Computed values

At the r²SCAN level, hexagonal Mg7Bi (No. 187) shows an ω_p of 5.20 eV, a root mean square (RMS) electron velocity on the Fermi surface of 7.86 ×10⁵ m/s, an interconnect figure of merit ρλ of 15.0 ×10⁻¹⁶ Ω m², a minimum plasma energy ħω_p of 4.63 eV, a largest intraband plasma frequency of 6.20 eV and a ρ × λ (best axis) of 11.3 ×10⁻¹⁶ Ω m². At the r²SCAN with spin–orbit coupling level, triclinic HgGeF5 (No. 2) shows a magnitude of the valence-band spin splitting of 0.00 meV, a valence-band spin-splitting coefficient α of 0.00 eV Å, a spin splitting Δ_CB of 0.00 meV and a spin-splitting strength α in the conduction band of 0.00 eV Å. At the r²SCAN level, tetragonal AcZn2PN4 (No. 121) shows an average electron effective mass of 0.28 m_0. According to r²SCAN, orthorhombic Nb5Ru6Sb (No. 71) has a mean Bader charge on niobium atoms of 1.13 e, a mean Bader charge on ruthenium atoms of -0.98 e and a mean Bader charge on antimony atoms of 0.22 e. According to r²SCAN, tetragonal Rh2CrGa (No. 139) has an average QTAIM atomic volume of Rh of 16.6 Å³, an average QTAIM atomic volume of Cr of 9.8 Å³ and an average QTAIM atomic volume of Ga of 11.3 Å³. According to r²SCAN, monoclinic Na2Bi(AsO4)(CO3) (No. 11) has an abs(C_Q) for As of 40.2 MHz and a highest pure quadrupole resonance frequency of arsenic of 21.6 MHz. According to r²SCAN+U, VOF2 (P21/c) has a V–O nearest-neighbor distance of 1.61 Å and a V–F nearest-neighbor distance of 1.93 Å. According to r²SCAN, tetragonal Ca2Rh4Ga3Ge (No. 115) has a Rh–Ga nearest-neighbor distance of 2.46 Å, a Rh–Ge nearest-neighbor distance of 2.46 Å and a Ca–Rh nearest-neighbor distance of 3.15 Å. According to r²SCAN, orthorhombic LaPd4Ge (No. 65) has a principal component of the electric field gradient at the lanthanum site of 9.00 ×10²¹ V/m², an EFG asymmetry (La) of 0.17, an abs(C_Q) for La of 44.8 MHz, a highest pure quadrupole resonance frequency of lanthanum of 9.58 MHz, a principal component of the electric field gradient at the germanium site of -4.21 ×10²¹ V/m² and an EFG asymmetry (Ge) of 0.29. According to r²SCAN, orthorhombic SrZn2In (No. 51) has a principal component of the electric field gradient at the strontium site of -0.79 ×10²¹ V/m², an EFG asymmetry (Sr) of 0.04, an abs(C_Q) for Sr of 5.79 MHz, a highest pure quadrupole resonance frequency of strontium of 0.965 MHz, a principal component of the electric field gradient at the indium site of 2.26 ×10²¹ V/m² and an EFG asymmetry (In) of 0.61. At the r²SCAN level, monoclinic Fe2P3Se (No. 6) shows a density of states at the Fermi energy of 0.16 per eV per atom. At the r²SCAN level, monoclinic Na2Ca3Si3O10 (No. 15) shows a convex hull distance ΔE_hull of 0.0 meV/atom, a cohesive energy E_c of 5.89 eV per atom and a calculated density of 2.89 g/cm³. At the r²SCAN shifted to the HSE06 gap level, tetragonal InTiIrO6 (No. 102) shows a n_o(589 nm) of 3.76 and a refractive index along the c axis at 589 nm of 2.94. At the r²SCAN+rVV10 level, triclinic CrMoTe4 (No. 1) shows a modulus of elasticity in shear of 17.0 GPa, an elastic modulus of 43.4 GPa, a Poisson coefficient of 0.28, a calculated density of 6.98 g/cm³, a bulk modulus −V(∂P/∂V) of 30.1 GPa and a universal elastic anisotropy index of 2.3. At the r²SCAN level, rhombohedral Mg3Rh2Ga2 (No. 166) shows a bare conduction-electron plasma energy E_p of 5.23 eV, a smallest eigenvalue of the unscreened plasma frequency tensor of 3.04 eV, a lowest plasmon energy of 14.81 eV, a solar absorptivity of the opaque material of 40 %, a luminous transmittance T_lum for a 10 nm thin film of 33 % and a hyperbolic window width of 0.00 eV. At the r²SCAN level, Sc5Mg2 (I4/mmm) shows a perceptual lightness L* of 80, a redness (a*) of -3, a yellowness (b*) of 8 and a metric chroma C*_ab of 8.